Computed values

With r2SCAN meta-GGA, we obtain for Sc4Zr2Co2N (C2/m) a density of 5.13 g/cm³, a cohesive energy of 5.21 eV/atom and a states at Fermi level of 0.623 per eV per atom. With r2SCAN meta-GGA, we obtain for MgAg5Zn4 (P4/mmm) a density of 8.57 g/cm³, an energy above competing phases of 16 meV/atom, a cohesive energy of 2.26 eV/atom and a states at Fermi level of 0.23 per eV per atom. With r2SCAN meta-GGA, we obtain for Fe11Co5 (P4/mmm) a density of 8.25 g/cm³, an energy above competing phases of 4 meV/atom, a cohesive energy of 4.84 eV/atom and a states at Fermi level of 0.39 per eV per atom. Experiment gives Ni31Si12 (P321) a density of 7.56 g/cm³ (hexagonal, calculated from X-ray lattice constants). With DFT (PBEsol), we obtain for gamma-Ni31Si12 a density of 7.85 g/cm³, an energy above competing phases of 10 meV/atom and a states at Fermi level of 0.60 per eV per atom. Calculations on FeCo2Sn3 (Cmmm) with r2SCAN meta-GGA yield a density of 8.39 g/cm³, an energy above competing phases of 131 meV/atom, a cohesive energy of 3.93 eV/atom and a states at Fermi level of 0.39 per eV per atom. Calculations on AgAlTeS (I2_12_12_1) with r2SCAN meta-GGA yield a density of 4.77 g/cm³, an energy above competing phases of 54 meV/atom and a cohesive energy of 3.55 eV/atom. With DFT-LDA, we obtain for CaGa5 (P6/mmm) a density of 5.65 g/cm³ and a states at Fermi level of 0.37 per eV per atom. Calculations on RbNd2CuS4 (Cmcm) with r2SCAN+rVV10 yield a density of 4.71 g/cm³ and an energy above competing phases of -16 meV/atom.